surface reaction HCHO_ads → CH2_ads + O_ads on Mo(110) with 3.6 × 10¹⁴ cm⁻² of preadsorbed PF3, surface cell area 1.12 nm²
functional: r2SCAN+rVV10//rev-vdW-DF2
remark: the same calculation in rev-vdW-DF2 missed its lab check on clean surfaces' barriers; any barrier to entering the layer is left out
TS energy vs. gas-phase reactant: -2.17 eV

surface reaction (CH3)2NNH2* → N(CH3)2* + NH2* on Ru(0001) precovered with 1.9 (Cp)/nm², surface cell area 1.59 nm²
functional: r2SCAN+rVV10//rev-vdW-DF2
remark: the same calculation in rev-vdW-DF2 missed its lab check on clean surfaces' barriers; any barrier to entering the layer is left out
TS energy vs. gas-phase reactant: -1.04 eV

RhCl(CO)2(a) → Rh(CO)2(a) + Cl(a) on the Rh(211) surface with a preadsorbed boron density of 10.3 atoms/nm², surface cell area 1.07 nm²
functional: r2SCAN+rVV10//rev-vdW-DF2
remark: the same calculation in rev-vdW-DF2 missed its lab check on clean surfaces' barriers; the slab's lower magnetic state isn't used
TS energy vs. gas-phase reactant: -4.22 eV

adsorbed CH3OH → adsorbed CH3O + adsorbed H on Ir(111) bearing 2.5 Me-amd ligands per nm², 1.61 nm² cell, Me-amd: N,N'-dimethylacetamidinate
functional: rev-vdW-DF2
remark: this method missed its lab check on clean surfaces' barriers; any barrier to entering the layer is left out
TS energy vs. gas-phase reactant: -0.03 eV

reaction AlH3(N(CH3)3)* → AlH3* + N(CH3)3* on Al-terminated Al3Ti(110) precovered with 7.1 CH3 per nm², surface cell area 1.4 nm²
functional: RPBE//rev-vdW-DF2
remark: the layer has a lower arrangement that the search missed; the search may have missed a lower arrangement of the layer; the layer is metastable; the top lies below the separated reactants or products
TS energy vs. gas-phase reactant: 0.72 eV
ΔE_TS relative to the clean surface (gas-phase reference for both): 0.89 eV

decomposition of surface-bound RhCl(CO)2 to surface-bound Rh(CO)2 and Cl on Si-terminated MnP-type RhSi(011) (b < a < c) bearing an I precoverage of 7.6 per nm², surface cell area 1.58 nm²
functional: RPBE//rev-vdW-DF2
remark: any barrier to entering the layer is left out; the saddle is mainly another motion than the bond's breaking
TS energy vs. gas-phase reactant: 1.16 eV

the reaction Si3H8* → SiH3SiH2SiH2* + H* on Si-terminated tetragonal MoSi2(112) precovered with 1.8 C6H6 per nm², 1.65 nm² cell
functional: RPBE//rev-vdW-DF2
remark: any barrier to entering the layer is left out
TS energy vs. gas-phase reactant: 1.07 eV

the reaction WCl5* → WCl4* + Cl* on Si-terminated tetragonal WSi2(112) precovered with 5.6 I per nm², 1.24 nm² cell
functional: r2SCAN+rVV10//rev-vdW-DF2
remark: the same calculation in rev-vdW-DF2 missed its lab check on clean surfaces' barriers; the layer has a lower arrangement that the search missed; the surface itself rearranges; the layer rearranges into a higher form than its reference, and a lower one may exist; may include a further rebuilding of the surface; any barrier to entering the layer is left out
TS energy vs. gas-phase reactant: -0.45 eV

Co(CH2CHCH2)(CO)3* → Co(CO)3* + CH2CHCH2* step on a mixed Co/Si-terminated CoSi(100) slab carrying 2.6 co-adsorbed N(CH3)2 per nm², surface cell area 1.56 nm²
functional: r2SCAN+rVV10//rev-vdW-DF2
remark: the same calculation in rev-vdW-DF2 missed its lab check on clean surfaces' barriers; the path may rise further; only an estimate, as no saddle converged; the slab's lower magnetic state isn't used; further bonds break past the saddle
TS energy vs. gas-phase reactant: -1.30 eV

the reaction Si2H6* → SiH3SiH2* + H* on Ni/Si-terminated NiSi(111) precovered with 1.9 dmap per nm², 1.54 nm² cell, dmap: 1-dimethylamino-2-propoxide
functional: rev-vdW-DF2
remark: this method missed its lab check on clean surfaces' barriers; the layer has a lower arrangement that the search missed; the surface itself rearranges
TS energy vs. gas-phase reactant: -0.41 eV

the reaction Pt(CH3)2(CO)2* → Pt(CH3)2(CO)* + CO* on Si-terminated PtSi(011) (axes b < a < c) precovered with 5.7 Cl per nm², 1.58 nm² cell
functional: optB88-vdW//rev-vdW-DF2
remark: the same calculation in rev-vdW-DF2 missed its lab check on clean surfaces' barriers
TS energy vs. gas-phase reactant: 0.65 eV

the reaction Al(CH3)2Cl* → Al(CH3)2* + Cl* on Al-terminated RuAl(100) precovered with 13.0 F per nm², 1.07 nm² cell
functional: optB88-vdW//rev-vdW-DF2
remark: the same calculation in rev-vdW-DF2 missed its lab check on clean surfaces' barriers; the layer rearranges into a higher form than its reference, and a lower one may exist; any barrier to entering the layer is left out
TS energy vs. gas-phase reactant: -1.23 eV